Simulation summary

With HSE06 with spin–orbit coupling, we obtain for n-type carriers in Mg₂C₃ [C2/m] a Seebeck coefficient (1e+18 cm⁻³ doping, 300 K) of -419 uV/K, a Seebeck coefficient (1e+19 cm⁻³ doping, 300 K) of -234 uV/K, a Seebeck coefficient (1e+20 cm⁻³ doping, 300 K) of -119 uV/K and a Seebeck coefficient (1e+21 cm⁻³ doping, 300 K) of -40 uV/K.
Calculations on electrons in Na2S4O6·2H2O [C2] with r2SCAN with spin–orbit coupling yield a Seebeck coefficient (1e+18 cm⁻³ doping, 300 K) of -690 uV/K, a Seebeck coefficient (1e+19 cm⁻³ doping, 300 K) of -492 uV/K, a Seebeck coefficient (1e+20 cm⁻³ doping, 300 K) of -292 uV/K and a Seebeck coefficient (1e+21 cm⁻³ doping, 300 K) of -78 uV/K.
Calculations on n-type carriers in HgCd₄S₅ [R3m] with HSE06 with spin–orbit coupling yield a Seebeck coefficient (1e+18 cm⁻³ doping, 300 K) of -253 uV/K, a Seebeck coefficient (1e+19 cm⁻³ doping, 300 K) of -94 uV/K and a Seebeck coefficient (1e+20 cm⁻³ doping, 300 K) of -24 uV/K.
Calculations on p-type transport in Ba₃Si₂P₄ [C2/c] with HSE06 with spin–orbit coupling yield a Seebeck coefficient (1e+18 cm⁻³ doping, 300 K) of 566 uV/K, a Seebeck coefficient (1e+19 cm⁻³ doping, 300 K) of 370 uV/K, a Seebeck coefficient (1e+20 cm⁻³ doping, 300 K) of 185 uV/K and a Seebeck coefficient (1e+21 cm⁻³ doping, 300 K) of 51 uV/K.
Calculations on electrons in Mg3Al14O24 [Cm] with r2SCAN with spin–orbit coupling yield a Seebeck coefficient (1e+18 cm⁻³ doping, 300 K) of -376 uV/K, a Seebeck coefficient (1e+19 cm⁻³ doping, 300 K) of -188 uV/K and a Seebeck coefficient (1e+20 cm⁻³ doping, 300 K) of -56 uV/K.
With HSE06 with spin–orbit coupling, we obtain for electrons in Y6MoO12 [R-3] (remark: The electrons are so heavy that they may hop rather than move in bands, which the calculation assumes) a Seebeck coefficient (1e+18 cm⁻³ doping, 300 K) of -738 uV/K, a Seebeck coefficient (1e+19 cm⁻³ doping, 300 K) of -540 uV/K, a Seebeck coefficient (1e+20 cm⁻³ doping, 300 K) of -341 uV/K and a Seebeck coefficient (1e+21 cm⁻³ doping, 300 K) of -135 uV/K.
Calculations on electrons in cubic TiS2 [Fd-3m] with HSE06 with spin–orbit coupling yield a Seebeck coefficient (1e+18 cm⁻³ doping, 300 K) of -384 uV/K, a Seebeck coefficient (1e+19 cm⁻³ doping, 300 K) of -205 uV/K, a Seebeck coefficient (1e+20 cm⁻³ doping, 300 K) of -66 uV/K and a Seebeck coefficient (1e+21 cm⁻³ doping, 300 K) of -27 uV/K.
With HSE06 with spin–orbit coupling, we obtain for n-type carriers in CdI2-type HfS₂ a Seebeck coefficient (1e+18 cm⁻³ doping, 300 K) of -605 uV/K, a Seebeck coefficient (1e+19 cm⁻³ doping, 300 K) of -408 uV/K, a Seebeck coefficient (1e+20 cm⁻³ doping, 300 K) of -221 uV/K and a Seebeck coefficient (1e+21 cm⁻³ doping, 300 K) of -84 uV/K.
With HSE06 with spin–orbit coupling, we obtain for n-type carriers in defect chalcopyrite HgGa₂Te₄ a Seebeck coefficient (1e+18 cm⁻³ doping, 300 K) of -371 uV/K, a Seebeck coefficient (1e+19 cm⁻³ doping, 300 K) of -194 uV/K and a Seebeck coefficient (1e+20 cm⁻³ doping, 300 K) of -74 uV/K.
Calculations on p-type transport in C₃H₁₀CaCl₂N₂O₄ [P-1] with r2SCAN with spin–orbit coupling (remark: The holes are so heavy that they may hop rather than move in bands, which the calculation assumes) yield a Seebeck coefficient (1e+18 cm⁻³ doping, 300 K) of 729 uV/K, a Seebeck coefficient (1e+19 cm⁻³ doping, 300 K) of 530 uV/K, a Seebeck coefficient (1e+20 cm⁻³ doping, 300 K) of 332 uV/K and a Seebeck coefficient (1e+21 cm⁻³ doping, 300 K) of 134 uV/K.
With r2SCAN with spin–orbit coupling, we obtain for p-type transport in Al₂BiSb [I-42d] (remark: The undoped crystal's own electrons and holes change the coefficient by 10 μV/K or more up to 10¹⁸ per cm³ at 900 K, and the second set's often at heavier doping and lower temperature too. Those values hang on the gap, and on giving electrons and holes the same relaxation time. r2SCAN usually makes a gap too narrow. HSE06 gives these bands a gap of 0.86 eV) a Seebeck coefficient (1e+18 cm⁻³ doping, 300 K) of 411 uV/K, a Seebeck coefficient (1e+19 cm⁻³ doping, 300 K) of 221 uV/K and a Seebeck coefficient (1e+20 cm⁻³ doping, 300 K) of 75 uV/K.
With r2SCAN with spin–orbit coupling, we obtain for electrons in SnN2S2 [C2/m] a Seebeck coefficient (1e+18 cm⁻³ doping, 300 K) of -598 uV/K, a Seebeck coefficient (1e+19 cm⁻³ doping, 300 K) of -400 uV/K, a Seebeck coefficient (1e+20 cm⁻³ doping, 300 K) of -204 uV/K and a Seebeck coefficient (1e+21 cm⁻³ doping, 300 K) of -42 uV/K.